DFT results

1. La$_2$NiZnS$_6$ [R$\bar{3}$, No. 148], at 4 GPa: r²SCAN N(E$_F$) 0.368 states/eV per atom
2. SnS$_2$, freestanding sheet, strained +1.5% along both in-plane axes: rSCAN hole conductivity effective mass (directional harmonic mean) 0.498 m_0, total energy per atom referenced to zero strain 4.654 meV per atom, avg. in-plane σ$_{2D}$ (tension > 0) 1.388 N/m